First-principles data

Crystal  Symmetry  System  Theory  Remark  Result
Ba1 O1 Te1 Zn1  #186  -  PET-OMAD-S (machine-learned potential)  -  wavenumber of the lowest-lying optical phonon at the Brillouin zone centre (negative if imaginary) 41.41 cm-1; directionally averaged lattice thermal conductivity κL at 300 K 3.615 W m⁻¹ K⁻¹; phonon thermal conductivity κph in the plane normal to c at 300 K 4.486 W m⁻¹ K⁻¹; lattice thermal conductivity in the c direction at 300 K 1.874 W m⁻¹ K⁻¹; average lattice thermal conductivity of the isotopically pure crystal at 300 K 3.661 W m⁻¹ K⁻¹
Cd2 S2 Se2 Ti1  #42  at the lattice parameters of Cd2SnSe2S2  PBEsol  -  wavenumber of the lowest-lying optical phonon at the Brillouin zone centre (negative if imaginary) 41.34 cm-1; mean high-frequency relative permittivity 7.165; directionally averaged long-wavelength refractive index 2.677
YNiB2  Amm2  at 2 GPa  PBEsol  -  wavenumber of the lowest-lying optical phonon at the Brillouin zone centre (negative if imaginary) 149.2 cm-1
InSe  C2/m  -  r²SCAN+D3(BJ)  doubtful: it relaxed to a cell whose proportions differ from the given one's by over 8%  wavenumber of the lowest-lying optical phonon at the Brillouin zone centre (negative if imaginary) 62.02 cm-1